Simulation summary

compound  space group  functional  cell volume per atom [Å³ per atom]
Li₅IrZn₂  R-3m  r2SCAN meta-GGA  15
Sc₃Fe₈Al  P3m1  r2SCAN meta-GGA  14
manganese mononitride  F-43m  r2SCAN+rVV10  11
Ca₅Y₃S₈  R-3m  r2SCAN meta-GGA  22
NiPd2  I4/mmm  r2SCAN meta-GGA  14
Nb5B6  Cmmm  r2SCAN meta-GGA  11
Mn2Fe3Al4  I4/mmm  r2SCAN meta-GGA  13
Se2I2  Aea2  r2SCAN+rVV10  35
Cs2PtH6  Fm-3m  r2SCAN meta-GGA  20
P2O3F4  Cmcm  HSE06+D3  15
BaZnOSe  Cmcm  r2SCANh  21
Sm₃CoGa₂  Pnma  r2SCAN meta-GGA  24
Cu2SnTe2S  Cmc21  r2SCAN meta-GGA  26
Hf2MoO6  P-1  HSE06 hybrid DFT  11
CALYO  Aem2  r2SCAN meta-GGA  11
Li₄MgGe  P6/mmm  r2SCAN meta-GGA  16